First-principles data

According to r2SCAN, an O atom (bonded to 4 In; 3.90 Å from the defect) at interstitial H (charge -1; as H on metal; nearest metals In at 1.8 Å, Zn at 2.2 Å, Zn at 2.5 Å, In at 2.7 Å and In at 3.0 Å) in amorphous indium zinc oxide with an atomic In:Zn ratio of 2:1 (remark: such values missed their lab check; a learned potential made the glass; usually not the lowest form at this charge; includes a lasting rearrangement of the glass) has a C_Q(¹⁷O) of 1.83 MHz and an electric field gradient asymmetry parameter of 0.89. According to HSE06 on r2SCAN geometries, an O atom (neighbours Zn at 1.88 Å (which has 3 O), Zn at 1.99 Å (4 O), Zn at 2.14 Å (4 O), In at 2.20 Å (6 O); 3.05 Å from the defect) at an O vacancy (charge +2; the missing O was bonded to 4 Zn; nearest metals Zn at 2.0 Å, Zn at 2.1 Å, Zn at 2.3 Å, Zn at 2.5 Å and Zn at 3.5 Å) in amorphous indium zinc oxide with an atomic In:Zn ratio of 1:2 (remark: such values missed their lab check; a learned potential made the glass; includes a lasting rearrangement of the glass) has a C_Q(¹⁷O) of -1.91 MHz and an electric field gradient asymmetry parameter of 0.70. At the HSE06 on r2SCAN geometries level, an O atom (of a hydroxyl; neighbours Ga at 1.87 Å (which has 4 O), In at 2.17 Å (5 O); H at 0.996 Å; 1.0 Å from the defect) at an O vacancy holding two H (charge +2; as one H on metal and a hydroxyl; the missing O was bonded to 1 Ga and 3 Zn; nearest metals Zn at 1.9 Å, Zn at 2.0 Å, Zn at 2.3 Å, Ga at 3.1 Å and Zn at 3.4 Å) in amorphous InGaZnO_x (In/Ga/Zn molar ratio 2/1/3) (remark: such values missed their lab check; a learned potential made the glass; the sign means little, as η is near 1) shows a C_Q(¹⁷O) of -4.16 MHz and an electric field gradient asymmetry parameter of 0.93. According to LAK on r2SCAN geometries, an O atom (bonded to 2 Ga and 1 Zn; 3.60 Å from the defect) at an O vacancy holding two H (charge +2; as one H on metal and a hydroxyl; the missing O was bonded to 3 Ga; nearest metals Ga at 1.6 Å, Ga at 2.6 Å, Ga at 3.0 Å, Ga at 3.3 Å and Ga at 3.3 Å) in amorphous gallium zinc oxide with an atomic Ga:Zn ratio of 5:1 (remark: such values missed their lab check; a learned potential made the glass; the sign means little, as η is near 1) has a C_Q(¹⁷O) of -4.11 MHz. According to r2SCAN, an O atom (bonded to 3 In and 1 Ga at 1.95 to 2.43 Å) in amorphous indium gallium oxide with an atomic In:Ga ratio of 2:1 (defect-free, quenched sample 5) (remark: such values missed their lab check; a learned potential made the glass; the sign means little, as η is near 1) has a C_Q(¹⁷O) of -2.13 MHz and an electric field gradient asymmetry parameter of 0.91. At the LAK on r2SCAN geometries level, an O atom (bonded to 3 Ga; 3.97 Å from the defect) at interstitial H (charge +1; as a hydroxyl; nearest metals Ga at 2.4 Å, Ga at 2.4 Å, Ga at 3.0 Å, Ga at 3.1 Å and In at 3.4 Å) in amorphous indium gallium oxide with an atomic In:Ga ratio of 1:2 (remark: such values missed their lab check; a learned potential made the glass) shows a C_Q(¹⁷O) of 4.92 MHz. At the HSE06 on r2SCAN geometries level, an O atom (bonded to 3 In and 1 Zn; 3.60 Å from the defect) at an O vacancy (charge 0; the missing O was bonded to 1 In and 2 Zn; nearest metals Zn at 1.6 Å, Zn at 1.6 Å, In at 1.8 Å, In at 3.1 Å and In at 3.6 Å) in amorphous indium zinc oxide with an atomic In:Zn ratio of 5:1 (remark: such values missed their lab check; a learned potential made the glass) shows a C_Q(¹⁷O) of 2.66 MHz. At the HSE06 on r2SCAN geometries level, an O atom (bonded to 4 In; 3.34 Å from the defect) at an O vacancy with one H 4.0 Å away (charge -1; as H on metal; the missing O was bonded to 4 In; the metals nearest to the vacant site are In at 1.7 Å, In at 1.9 Å, In at 2.0 Å, Zn at 3.7 Å and Ga at 3.8 Å) in amorphous In-Ga-Zn oxide (In:Ga:Zn = 4:1:1) (remark: such values missed their lab check; a learned potential made the glass; metals trap two of the electrons, and in HSE06 such forms are almost never as stable as charge +1) shows a C_Q(¹⁷O) of 1.64 MHz. At the HSE06 on r2SCAN geometries level, an O atom (bonded to 2 Ga and 2 Zn; 3.34 Å from the defect) at an O vacancy (charge 0; the missing O was bonded to 2 Ga and 1 Zn; nearest metals Zn at 1.5 Å, Ga at 1.6 Å, Ga at 2.5 Å, Zn at 3.0 Å and Ga at 3.3 Å) in amorphous gallium zinc oxide with an atomic Ga:Zn ratio of 1:1 (remark: such values missed their lab check; a learned potential made the glass; the sign means little, as η is near 1) shows a C_Q(¹⁷O) of 2.67 MHz. According to HSE06 on r2SCAN geometries, an O atom (bonded to 1 In, 1 Ga and 1 Zn; 2.68 Å from the defect) at an O vacancy holding two H (charge +2; as one H on metal and a hydroxyl; the missing O was bonded to 1 In, 1 Ga and 1 Zn; nearest metals Ga at 1.7 Å, In at 2.3 Å, Zn at 2.4 Å, In at 3.3 Å and Zn at 3.4 Å) in amorphous In-Ga-Zn oxide (In:Ga:Zn = 2:1:2) (remark: such values missed their lab check; a learned potential made the glass) has a C_Q(¹⁷O) of 5.85 MHz. According to HSE06 on r2SCAN geometries, an O atom (bonded to 1 In and 3 Zn; 2.90 Å from the defect) at an O vacancy (charge +2; the missing O was bonded to 1 In and 2 Zn; nearest metals Zn at 2.0 Å, In at 2.1 Å, Zn at 2.4 Å, Zn at 3.4 Å and Zn at 3.4 Å) in amorphous indium zinc oxide with an atomic In:Zn ratio of 1:1 (remark: such values missed their lab check; a learned potential made the glass; includes a lasting rearrangement of the glass) has a C_Q(¹⁷O) of -1.93 MHz. At the HSE06 on r2SCAN geometries level, an O atom (bonded to 1 In, 1 Ga and 2 Zn; 3.53 Å from the defect) at an O vacancy holding two H (charge 0; as two H on metals; the missing O was bonded to 4 Zn; nearest metals Zn at 1.9 Å, Zn at 1.9 Å, Zn at 1.9 Å, Zn at 2.2 Å and Ga at 3.5 Å) in amorphous In-Ga-Zn oxide (In:Ga:Zn = 5:1:6) (remark: such values missed their lab check; a learned potential made the glass) shows a C_Q(¹⁷O) of -4.08 MHz. At the r2SCAN level, an O atom (bonded to 2 Ga and 1 Zn; 3.71 Å from the defect) at an O vacancy (charge +2; the missing O was bonded to 1 Ga and 3 Zn; nearest metals Zn at 2.2 Å, Ga at 2.3 Å, Zn at 2.5 Å, Zn at 2.6 Å and Ga at 3.1 Å) in amorphous InGaZnO_x (In/Ga/Zn molar ratio 1/3/6) (remark: such values missed their lab check; a learned potential made the glass; includes a lasting rearrangement of the glass) shows a C_Q(¹⁷O) of 5.58 MHz and an electric field gradient asymmetry parameter of 0.24. According to LAK on r2SCAN geometries, an O atom (bonded to 4 In; to 3 In without the defect; 2.98 Å from the defect) at an O vacancy holding two H (charge +2; as one H on metal and a hydroxyl; the missing O was bonded to 2 In and 1 Ga; nearest metals Ga at 1.8 Å, In at 2.0 Å, In at 2.3 Å, In at 3.2 Å and In at 3.5 Å) in amorphous InGaZnO_x (In/Ga/Zn molar ratio 10/1/1) (remark: such values missed their lab check; a learned potential made the glass) has a C_Q(¹⁷O) of -1.85 MHz. According to r2SCAN, an O atom (bonded to 2 Ga and 1 Zn at 1.84 to 1.90 Å) in amorphous gallium zinc oxide with an atomic Ga:Zn ratio of 2:1 (defect-free, quenched sample 7) (remark: such values missed their lab check; a learned potential made the glass) has a C_Q(¹⁷O) of 5.39 MHz and an electric field gradient asymmetry parameter of 0.06. At the r2SCAN level, an O atom (bonded to 2 In and 2 Ga at 1.90 to 2.31 Å) in amorphous indium gallium oxide with an atomic In:Ga ratio of 1:1 (defect-free, quenched sample 7) (remark: such values missed their lab check; a learned potential made the glass) shows a C_Q(¹⁷O) of 2.97 MHz and an electric field gradient asymmetry parameter of 0.39. At the r2SCAN level, an O atom (of a hydroxyl; neighbours Zn at 2.00 Å (which has 5 O), Zn at 2.03 Å (4 O); H at 0.974 Å; 0.97 Å from the defect) at interstitial H (charge -1; as a hydroxyl; nearest metals Zn at 2.4 Å, Zn at 2.4 Å, Zn at 2.7 Å, Zn at 2.9 Å and Ga at 3.3 Å) in amorphous gallium zinc oxide with an atomic Ga:Zn ratio of 1:2 (remark: such values missed their lab check; a learned potential made the glass; metals trap two of the electrons, and in HSE06 such forms are almost never as stable as charge +1; includes a lasting rearrangement of the glass) shows a C_Q(¹⁷O) of 7.18 MHz and an electric field gradient asymmetry parameter of 0.63. According to LAK on r2SCAN geometries, an O atom (bonded to 2 In and 1 Ga; 3.11 Å from the defect) at interstitial H (charge -1; as a hydroxyl; nearest metals Ga at 2.3 Å, Zn at 2.5 Å, Zn at 2.8 Å, Ga at 2.9 Å and In at 2.9 Å) in amorphous In-Ga-Zn oxide (In:Ga:Zn = 2:3:1) (remark: such values missed their lab check; a learned potential made the glass; it may ionize in a larger cell; metals trap two of the electrons, and in HSE06 such forms are almost never as stable as charge +1) has a C_Q(¹⁷O) of 5.28 MHz. At the r2SCAN level, an O atom (bonded to 3 In at 2.08 to 2.17 Å) in amorphous InGaZnO_x (In/Ga/Zn molar ratio 5/1/3) (defect-free, quenched sample 6) (remark: such values missed their lab check; a learned potential made the glass) shows a C_Q(¹⁷O) of 4.92 MHz and an electric field gradient asymmetry parameter of 0.51. According to HSE06 on r2SCAN geometries, an O atom (of a hydroxyl; neighbours Zn at 1.94 Å (which has 4 O), In at 2.02 Å (4 O); H at 1.025 Å; 1.02 Å from the defect) at an O vacancy holding two H (charge +2; as one H on metal and a hydroxyl; the missing O was bonded to 2 In and 2 Zn; nearest metals Zn at 1.9 Å, Zn at 1.9 Å, In at 2.6 Å, In at 2.9 Å and Zn at 3.3 Å) in amorphous In-Zn oxide (In:Zn = 1:5) (remark: such values missed their lab check; a learned potential made the glass) has a C_Q(¹⁷O) of 7.27 MHz and an electric field gradient asymmetry parameter of 0.29. According to LAK on r2SCAN geometries, an O atom (bonded to 1 In, 1 Ga and 2 Zn; 3.01 Å from the defect) at interstitial H (charge -1; as a hydroxyl; nearest metals Ga at 2.4 Å, Ga at 2.5 Å, In at 2.6 Å, In at 2.9 Å and Ga at 3.3 Å) in amorphous In-Ga-Zn oxide (In:Ga:Zn = 3:2:1) (remark: such values missed their lab check; a learned potential made the glass; metals trap two of the electrons, and in HSE06 such forms are almost never as stable as charge +1) has a C_Q(¹⁷O) of -2.29 MHz. According to HSE06 on r2SCAN geometries, an O atom (bonded to 3 Ga at 1.81 to 1.94 Å) in glassy Ga2O3 (defect-free, quenched sample 5) (remark: such values missed their lab check; a learned potential made the glass) has a C_Q(¹⁷O) of -5.86 MHz. At the HSE06 on r2SCAN geometries level, an O atom (bonded to 2 In and 1 Ga; 2.86 Å from the defect) at an O vacancy with one H 4.1 Å away (charge -1; as H on metal; the missing O was bonded to 2 Ga and 1 Zn; the metals nearest to the vacant site are In at 2.0 Å, In at 2.1 Å, In at 2.4 Å, Ga at 2.8 Å and Ga at 3.5 Å) in glassy InGaZnO4 (remark: such values missed their lab check; a learned potential made the glass; it may ionize in a larger cell; metals trap two of the electrons, and in HSE06 such forms are almost never as stable as charge +1) shows a C_Q(¹⁷O) of -4.87 MHz. According to HSE06 on r2SCAN geometries, an O atom (bonded to 4 In; 3.38 Å from the defect) at interstitial H (charge -1; as a hydroxyl; nearest metals In at 2.5 Å, In at 2.6 Å, In at 2.8 Å, In at 2.8 Å and In at 3.0 Å) in amorphous In2O3 (remark: such values missed their lab check; a learned potential made the glass; it may ionize in a larger cell; metals trap two of the electrons, and in HSE06 such forms are almost never as stable as charge +1; includes a lasting rearrangement of the glass; the sign means little, as η is near 1) has a C_Q(¹⁷O) of 1.68 MHz.